- ZnAlAsSe (#160): PBEsol (remark: without LO-TO splitting) ω_max(Γ) 363 cm^-1
- La4O3 (I4/mmm): HSEsol computed band-gap energy 0.00 eV
- BaLaAlO₄ (#107): PET-OMat-S (machine-learned potential) (remark: without LO-TO splitting) ω_max(Γ) 560 cm^-1
- TiPtSe3Te (Cm), at 1.5 GPa: PBEsol+DMFT maximum dynamically screened moment of a d shell in the paramagnetic state 0.046 μ_B, maximum equal-time d-shell moment 1.521 μ_B, mass enhancement factor 1.034
- Mn₂Ge (#194), (0001) biaxial strain, ε = +1.5%: PBEsol strain energy Es 6.876 meV atom⁻¹, mean biaxial stress (tension positive) 6.150 GPa
- CaMg₂Ag₄ (#139): SevenNet-0 (machine-learned potential) modulus of rigidity (Hill average) 17.22 GPa, E_Hill 46.86 GPa, elastic stiffness c11 84.61 GPa, elastic stiffness c12 51.83 GPa, elastic stiffness c13 32.05 GPa, elastic stiffness c33 102.2 GPa
- C12H12Cl4AuN2 (P-1): r2SCAN electronic density of states near the Fermi level (within about 0.4 eV) 0.124 states/eV per atom
- La₃YAl₂O₉ (#156): MACE-MPA-0 (machine-learned potential) (remark: without LO-TO splitting) ω_max(Γ) 706 cm^-1
- Rb₂AgCrI₆ (#164), collinear AFM, moments changing sign from one (0001) plane to the next: PBEsol maximum spin magnetic moment on a single atom 2.987 μ_B, energy difference ΔE relative to the ferromagnetically initialised solution 4.19 meV per Cr atom
- In5Ga3P4As4 (Cm), +0.5% biaxial strain in the (010) plane: HSE06 computed Eg^dir 0.968 eV, strain energy Es 0.921 meV atom⁻¹, mean biaxial stress (tension positive) 0.856 GPa
- MgHfNbC (#10): PBEsol formation energy -0.40 eV atom⁻¹
- CsSe3 (P-1), +0.8% uniaxial strain along [001]: r2SCAN d_max from Se to its first coordination shell 2.389 Å